Simulation summary

NbRuPtCu (Pmmm) | DFT (r2SCAN) | unscreened plasma energy of free electrons 3.74 eV | least unscreened plasma energy over polarisations 3.44 eV | lowest plasmon 13.78 eV | sunlight absorbed by an opaque piece 37 % | daylight through a 10 nm film 9 % | width of hyperbolic range 0.00 eV
AmPt (Cmcm) | DFT (r2SCAN) | unscreened plasma energy of free electrons 3.33 eV | least unscreened plasma energy over polarisations 3.15 eV | lowest plasmon 11.70 eV | sunlight absorbed by an opaque piece 48 % | daylight through a 10 nm film 27 % | width of hyperbolic range 0.00 eV
SrAgZnSi2 (I-4m2) | DFT (r2SCAN) | unscreened plasma energy of free electrons 4.75 eV | least unscreened plasma energy over polarisations 4.38 eV | lowest plasmon 13.79 eV | sunlight absorbed by an opaque piece 51 % | daylight through a 10 nm film 31 % | width of hyperbolic range 0.08 eV
Hf4Al3C6 (P6_3/mmc) | DFT (r2SCAN) | unscreened plasma energy of free electrons 3.34 eV | least unscreened plasma energy over polarisations 0.43 eV | lowest plasmon 0.97 eV | interband onset 1.01 eV | width of clear window above plasmon 0.04 eV | sunlight absorbed by an opaque piece 60 %
CuAgIn (Ima2) | DFT (r2SCAN) | unscreened plasma energy of free electrons 6.06 eV | least unscreened plasma energy over polarisations 4.91 eV | lowest plasmon 10.62 eV | plasmonic quality −ε1/ε2 at 633 nm 0.87 | sunlight absorbed by an opaque piece 25 % | daylight through a 10 nm film 17 %
Y5PdSe4 (C2/m) | DFT (r2SCAN) | unscreened plasma energy of free electrons 2.51 eV | least unscreened plasma energy over polarisations 1.78 eV | lowest plasmon 12.52 eV | plasmonic quality −ε1/ε2 at 633 nm 0.49 | sunlight absorbed by an opaque piece 51 % | daylight through a 10 nm film 61 %
La4Rh7As6 (Im-3m) | DFT (r2SCAN) | unscreened plasma energy of free electrons 2.27 eV | lowest plasmon 15.83 eV | plasmonic quality −ε1/ε2 at 633 nm 0.11 | sunlight absorbed by an opaque piece 48 % | daylight through a 10 nm film 34 % | mean interband ε2 from 800 to 2500 nm 37
Ca2Pd4Ge3Si (P-4m2) | DFT (r2SCAN) | unscreened plasma energy of free electrons 5.36 eV | least unscreened plasma energy over polarisations 3.69 eV | lowest plasmon 13.15 eV | plasmonic quality −ε1/ε2 at 633 nm 1.1 | sunlight absorbed by an opaque piece 30 % | daylight through a 10 nm film 42 %
Ca2PtAu3Ga4 (P-4m2) | DFT (r2SCAN) | unscreened plasma energy of free electrons 5.25 eV | least unscreened plasma energy over polarisations 2.49 eV | lowest plasmon 11.59 eV | plasmonic quality −ε1/ε2 at 633 nm 0.97 | sunlight absorbed by an opaque piece 28 % | daylight through a 10 nm film 31 %
Cr3RuN (Pm-3m) | DFT (r2SCAN) | unscreened plasma energy of free electrons 3.58 eV | lowest plasmon 9.83 eV | plasmonic quality −ε1/ε2 at 633 nm 0.25 | sunlight absorbed by an opaque piece 36 % | daylight through a 10 nm film 18 % | mean interband ε2 from 800 to 2500 nm 49
CaGa2Al2 (P4/nmm) | DFT (r2SCAN) | unscreened plasma energy of free electrons 4.46 eV | least unscreened plasma energy over polarisations 1.86 eV | lowest plasmon 13.58 eV | sunlight absorbed by an opaque piece 40 % | daylight through a 10 nm film 14 % | width of hyperbolic range 0.16 eV
LaMg2Ga2 (I4/mmm) | DFT (r2SCAN) | unscreened plasma energy of free electrons 3.83 eV | least unscreened plasma energy over polarisations 3.46 eV | lowest plasmon 12.65 eV | plasmonic quality −ε1/ε2 at 633 nm 0.17 | sunlight absorbed by an opaque piece 40 % | daylight through a 10 nm film 24 %
Y5AlSi5 (Cmcm) | DFT (r2SCAN) | unscreened plasma energy of free electrons 2.58 eV | least unscreened plasma energy over polarisations 2.20 eV | lowest plasmon 15.19 eV | sunlight absorbed by an opaque piece 51 % | daylight through a 10 nm film 25 % | width of hyperbolic range 0.00 eV
Zr3GeC2 (P6_3/mmc) | DFT (r2SCAN) | unscreened plasma energy of free electrons 4.52 eV | least unscreened plasma energy over polarisations 4.03 eV | lowest plasmon 19.31 eV | sunlight absorbed by an opaque piece 46 % | daylight through a 10 nm film 26 % | width of hyperbolic range 0.00 eV
skutterudite-type NiSb3 | DFT (r2SCAN) | unscreened plasma energy of free electrons 3.79 eV | lowest plasmon 16.29 eV | plasmonic quality −ε1/ε2 at 633 nm 0.08 | sunlight absorbed by an opaque piece 41 % | daylight through a 10 nm film 18 % | mean interband ε2 from 800 to 2500 nm 28
LaZnGa6 (P4/mmm) | DFT (r2SCAN) | unscreened plasma energy of free electrons 6.07 eV | least unscreened plasma energy over polarisations 3.19 eV | lowest plasmon 13.90 eV | plasmonic quality −ε1/ε2 at 633 nm 0.10 | sunlight absorbed by an opaque piece 32 % | daylight through a 10 nm film 18 %
Hf4CuAu (P4/mmm) | DFT (r2SCAN) | unscreened plasma energy of free electrons 3.29 eV | least unscreened plasma energy over polarisations 2.48 eV | lowest plasmon 15.50 eV | sunlight absorbed by an opaque piece 44 % | daylight through a 10 nm film 22 % | width of hyperbolic range 0.00 eV
Y3Rh4Ge4 (Immm) | DFT (r2SCAN) | unscreened plasma energy of free electrons 3.21 eV | least unscreened plasma energy over polarisations 2.36 eV | lowest plasmon 15.60 eV | plasmonic quality −ε1/ε2 at 633 nm 0.30 | sunlight absorbed by an opaque piece 43 % | daylight through a 10 nm film 35 %
PtAg3 (R-3m) | DFT (r2SCAN) | unscreened plasma energy of free electrons 7.35 eV | least unscreened plasma energy over polarisations 6.11 eV | plasmonic quality −ε1/ε2 at 633 nm 1.5 | sunlight absorbed by an opaque piece 24 % | daylight through a 10 nm film 42 % | width of hyperbolic range 0.00 eV
Cs2Pd2Au (R-3m) | r²SCAN+rVV10 | unscreened plasma energy of free electrons 3.75 eV | least unscreened plasma energy over polarisations 1.48 eV | lowest plasmon 3.90 eV | width of clear window above plasmon 0.00 eV | plasmonic quality −ε1/ε2 at 633 nm 0.33 | sunlight absorbed by an opaque piece 55 %
Ba2IrAgC (P4/mmm) | DFT (r2SCAN) | unscreened plasma energy of free electrons 3.90 eV | least unscreened plasma energy over polarisations 2.45 eV | lowest plasmon 8.91 eV | plasmonic quality −ε1/ε2 at 633 nm 0.22 | sunlight absorbed by an opaque piece 52 % | daylight through a 10 nm film 41 %
Sr3Mg7Ge4 (C2/m) | DFT (r2SCAN) | unscreened plasma energy of free electrons 2.05 eV | least unscreened plasma energy over polarisations 1.73 eV | lowest plasmon 12.31 eV | sunlight absorbed by an opaque piece 49 % | daylight through a 10 nm film 22 % | width of hyperbolic range 0.00 eV
Ba2CaMg3 (P4/mmm) | DFT (r2SCAN) | unscreened plasma energy of free electrons 3.71 eV | least unscreened plasma energy over polarisations 3.40 eV | lowest plasmon 8.55 eV | plasmonic quality −ε1/ε2 at 633 nm 0.31 | sunlight absorbed by an opaque piece 37 % | daylight through a 10 nm film 36 %
Na3Zn4F12 (Im-3) | DFT (r2SCAN) | unscreened plasma energy of free electrons 1.73 eV | lowest plasmon 1.24 eV | width of clear window above plasmon 7.06 eV | sunlight absorbed by an opaque piece 81 % | daylight through a 10 nm film 95 % | mean interband ε2 from 800 to 2500 nm 0.47
Ca4IrCu (C2/c) | DFT (r2SCAN) | unscreened plasma energy of free electrons 2.68 eV | least unscreened plasma energy over polarisations 2.42 eV | lowest plasmon 10.18 eV | plasmonic quality −ε1/ε2 at 633 nm 0.57 | sunlight absorbed by an opaque piece 40 % | daylight through a 10 nm film 43 %
YRhPtZn (F-43m) | DFT (r2SCAN) | unscreened plasma energy of free electrons 4.76 eV | lowest plasmon 13.42 eV | plasmonic quality −ε1/ε2 at 633 nm 0.33 | sunlight absorbed by an opaque piece 37 % | daylight through a 10 nm film 30 % | mean interband ε2 from 800 to 2500 nm 35
ScMgPd4In2 (R-3m) | DFT (r2SCAN) | unscreened plasma energy of free electrons 5.35 eV | least unscreened plasma energy over polarisations 4.57 eV | lowest plasmon 11.96 eV | plasmonic quality −ε1/ε2 at 633 nm 0.26 | sunlight absorbed by an opaque piece 36 % | daylight through a 10 nm film 36 %
SrCa2YPt (P4/mmm) | DFT (r2SCAN) | unscreened plasma energy of free electrons 2.64 eV | least unscreened plasma energy over polarisations 2.45 eV | lowest plasmon 7.89 eV | plasmonic quality −ε1/ε2 at 633 nm 0.46 | sunlight absorbed by an opaque piece 41 % | daylight through a 10 nm film 42 %
CaAu6In5 (C2/m) | DFT (r2SCAN) | unscreened plasma energy of free electrons 5.33 eV | least unscreened plasma energy over polarisations 3.93 eV | lowest plasmon 10.81 eV | plasmonic quality −ε1/ε2 at 633 nm 1.1 | sunlight absorbed by an opaque piece 23 % | daylight through a 10 nm film 23 %
Sr3Rh4Al12 (P6_3/mmc) | DFT (r2SCAN) | unscreened plasma energy of free electrons 2.10 eV | least unscreened plasma energy over polarisations 1.46 eV | lowest plasmon 15.06 eV | sunlight absorbed by an opaque piece 48 % | daylight through a 10 nm film 24 % | width of hyperbolic range 0.00 eV
Ca2Cu7Al12 (P-3) | DFT (r2SCAN) | unscreened plasma energy of free electrons 4.71 eV | least unscreened plasma energy over polarisations 4.22 eV | lowest plasmon 14.61 eV | plasmonic quality −ε1/ε2 at 633 nm 0.30 | sunlight absorbed by an opaque piece 30 % | daylight through a 10 nm film 16 %
CaHfNi2Al4 (Amm2) | DFT (r2SCAN) | unscreened plasma energy of free electrons 3.57 eV | least unscreened plasma energy over polarisations 2.52 eV | lowest plasmon 15.26 eV | sunlight absorbed by an opaque piece 43 % | daylight through a 10 nm film 21 % | width of hyperbolic range 0.00 eV